[r2SCAN] Gd2MgCu2 (P4/mbm): maximum atomic magnetic moment μ_max = 7.20 μB, magnetization = 1.65 T, absolute DOS spin polarization at EF = 10 %, energy by which FM order is favored over the best competing order = 11 meV per magnetic atom